## Fe6GaGe2 (P-62m)
rMGGAC results
magnetic moment: 1.62 μ_B/atom

## Fe₃Mn₂Pt₄Ag₃ (P2/m)
r²SCAN results
magnetic moment: 1.03 μ_B/atom

## LaFe2Si2N (Cmmm)
HSE results
remark: not the ground state
magnetic moment: 0.00 μ_B/atom

## vanadium monoselenide (P6₃/mmc)
TASK results
remark: not the ground state
magnetic moment: 1.50 μ_B/atom

## Ba₂Mn₃O₅ (Immm)
GGA-PBEsol results
magnetic moment: 1.31 μ_B/atom

## Nb2VS4Te2 (P3m1)
rev-vdW-DF2 results
magnetic moment: 0.12 μ_B/atom

## LaCoNb2O7Br (P4/mmm), +1.5% biaxial strain in the (001) plane
TASK results
magnetic moment: 0.25 μ_B/atom

## Li3NpSe4 (Fmmm)
r²SCAN results
magnetic moment: 0.25 μ_B/atom

## Fe₃Pt₂Co₃ (P4̄m2)
revTPSS results
magnetic moment: 1.81 μ_B/atom

## magnesium manganite (Cmcm)
GGA-PBEsol results
magnetic moment: 1.03 μ_B/atom
lab value: MgMn2O4 (phase not stated): saturation moment per atom 0.029 μB (4.2 K, approximate)

## FeCo₄Mn (P6/mmm)
HSE results
magnetic moment: 2.49 μ_B/atom

## vanadium monotelluride (Cmcm), -1.2% uniaxial strain along [100]
r²SCAN results
magnetic moment: 0.00 μ_B/atom